First-principles data

- α-cristobalite SiO2(101) surface with 4.9 single silanol groups/nm², reaction O-H* + InCl3 → O-InCl2* + HCl (first ligand exchange), simulation box cross-sectional area: 1.63 nm2: r2SCAN+rVV10 energy of the slab's highest occupied state with respect to vacuum after reaction and desorption of any gaseous byproduct -8.12 eV, vacuum-referenced LUMO level of the slab after the step and desorption of any gaseous product -3.01 eV, net change over the step in the simulation cell's out-of-plane dipole (positive outwards, initial surface to final surface, any gas-phase product removed) -0.30 e Å
- initially bare α-Al2O3(0001), after adsorbing 15.3 HCl per nm², 1.37 nm² cell: r2SCAN+rVV10 (remark: a rebuilt layer, which a real surface needn't reach; from a provisional projection) mean Cl-Al ICOHP for added Cl bonded to 1 Al -6.93 eV, average covalent bond order ICOBI between Cl and Al for newly added Cl bonded to 1 Al 0.79
- wz-Zn0.67Mg0.33O with Sn and compensating vacancies on 2.08% and 2.08% of the cation lattice sites, respectively, σ = 0, single SQS configuration, Zn30Mg16SnO48: LDA (remark: not checked against measurements) basal-plane static dielectric constant at fixed strain 7.75, c-axis static dielectric constant, strain-clamped 11.18
- CH3CH(CH3)NC(CH3)N* on Al/Ni-terminated NiAl(110): RPBE//rev-vdW-DF2 (remark: the same calculation in rev-vdW-DF2 missed its lab check) E_form (ref. CH4(g), NH3(g), H2(g)) 5.77 eV
- lead at the Σ5 (310)[001] symmetric tilt grain boundary in fcc gold, one impurity atom per 0.54 nm²: r²SCAN (remark: not checked against measurements) surface segregation energy from a substitutional site in bulk Au, solute at its most stable site on either fracture surface (negative if bound) -1.58 eV
- the reaction Co(CH2CHCH2)(CO)2* → Co(CO)2* + CH2CHCH2* on Co(0001): rev-vdW-DF2 (remark: this method missed its lab check) intrinsic activation energy of the surface step, from the adsorbed reactant 0.38 eV
- Ir(111) + 15.7 Cl/nm² (adsorbed on the bare surface), reaction Cl(g) → Cl(surface), periodic surface cell, 0.76 nm² in area: RPBE//r2SCAN+rVV10 (remark: r2SCAN+rVV10 missed its lab check; a rebuilt layer, which a real surface needn't reach) coverage-averaged reaction energy, 0 → this coverage -1.96 eV
- Ta–O bond scission in TaO(OH)2-OTaO(OH)2, a molecular model of Ta2O5, via acidic hydrolysis with H3O⁺ in water, microsolvated by 6 additional H2O, c(etchant) = 1 mol/L, bond hydrolysis: LC-ωPBE-D3(BJ)/SMD//B3LYP-D4 (remark: this method missed its lab check; the change with temperature is unreliable; the metal has fewer neighbors than in many solids, so may react far more easily than its film; the metal may hold too few waters; ωB97M-V's barriers on metals are below measured ones; forms with a further bridge, which can be much lower, were left out) base-10 logarithm of the per-bond Eyring rate in s⁻¹ at 80 °C and an etchant concentration of 1 mol L⁻¹ -2.7, base-10 logarithm of the per-bond Eyring rate in s⁻¹ at 160 °C and an etchant concentration of 1 mol L⁻¹ -0.1
- atomic I adsorbed on Al/Sc-terminated Al3Sc(111): rev-vdW-DF2 (remark: this method missed its lab check on binding energies) G_ads (harmonic), 10 Pa, 200 °C -2.08 eV, G_ads (harmonic), 10 Pa, 300 °C -1.88 eV, G_ads (harmonic), 10 Pa, 400 °C -1.68 eV
- amorphous InGaZnO4 with a surface OH density of 6.9 nm⁻², Zn atom (bonded to 2 Cl, and to 2 O of the surface) of intact adsorbed ZnCl2, at a coverage of 0.86/nm²: r2SCAN ΔSCF on r2SCAN+rVV10 geometries (remark: not checked against measurements; one small patch, and a learned potential made the glass; the surface is metastable, as it has a lower form; a bond of the surface opens) Zn 2p3/2 CLS relative to Zn coordinated to 2 Cl in an isolated ZnCl2 molecule -3.68 eV, initial-state contribution to the Zn 2p3/2 core-level shift relative to Zn bonded to 2 Cl in gas-phase ZnCl2 -2.32 eV, final-state term of ΔBE(Zn 2p3/2) vs. gas-phase ZnCl2 (reference Zn bonded to 2 Cl) -1.36 eV
- 4H-SiC (space group P6_3mc), Ti at the Si position (TiSi), 4H polytype, charge 0, on the Si site with 4 C at 1.88 to 1.89 Å, atom: C with 3 Si at 1.86 to 1.87 Å and 1 Ti at 2.00 Å, 2.0 Å from the defect: r²SCAN ground-state q_Bader(C) -2.51 e, Δq_Bader(C) relative to the pristine bulk 0.22 e
- a-InZnO (In:Zn = 5:1), O atom (bonded to 3 In at 2.06 to 2.18 Å) (the lower in coupling of 2 such), defect-free, melt-quenched sample 2: LAK on r2SCAN geometries (remark: such values missed their lab check; a learned potential made the glass) oxygen-17 quadrupolar coupling C_Q 3.38 MHz